Compound  Symmetry  Case  Functional  Remark  Result
WTa2N3  P-6, #174  -1.5% [0001] uniaxial strain  PBE  -  DOS within ~0.2 eV of E_F 0.371 states/eV per atom; E_strained − E_unstrained 3.972 meV atom⁻¹; uniaxial tensile stress (negative in compression) -7.503 GPa
GaCuSe2  P63/mmc, #194  (0001) biaxial strain, ε = +3%  PBE+D3(BJ)  doubtful  DOS within ~0.2 eV of E_F 0.029 states/eV per atom
Ba3AsBi  P63/mmc  -  TPSS  doubtful  DOS within ~0.2 eV of E_F 0.041 states/eV per atom
B1 ZrC  -  -  PBE+SOC  -  DOS within ~0.2 eV of E_F 0.150 states/eV per atom; mean magnitude of the group velocity on the Fermi surface 5.364 10⁵ m/s
CoRh  R-3m, #166  -  PBEsol  -  DOS within ~0.2 eV of E_F 1.514 states/eV per atom; mean magnitude of the group velocity on the Fermi surface 3.441 10⁵ m/s; spin polarization near the Fermi level -29.95 %; highest spin magnetic moment among all atomic sites 1.871 μB
CoRu5Mo2  Amm2, #38  (010) biaxial strain, ε = +1%  PBE  -  DOS within ~0.2 eV of E_F 0.912 states/eV per atom; E_strained − E_unstrained 4.624 meV atom⁻¹; average in-plane stress (tensile positive) 5.548 GPa
SnZnAg6  Pmm2, #25  at 10 GPa  PBEsol  -  DOS within ~0.2 eV of E_F 0.304 states/eV per atom
HfZrWMo3  R3m  -  r2SCAN  -  DOS within ~0.2 eV of E_F 0.471 states/eV per atom
WMoN2  P-3m1  at 8 GPa  r2SCAN  -  DOS within ~0.2 eV of E_F 0.414 states/eV per atom; mean magnitude of the group velocity on the Fermi surface 7.791 10⁵ m/s
WHfSe2Te2  P-6m2  on the lattice of WMoSe2Te2  r2SCAN  -  DOS within ~0.2 eV of E_F 0.641 states/eV per atom
NiCoTiSi3  R3m, #160  (0001) biaxial strain, ε = -2%  revPBE  -  DOS within ~0.2 eV of E_F 0.420 states/eV per atom
Al5Co3Ru2  P-6m2, #187  -  PBEsol  -  DOS within ~0.2 eV of E_F 0.908 states/eV per atom; spin polarization near the Fermi level -11.57 %; highest spin magnetic moment among all atomic sites 0.818 μB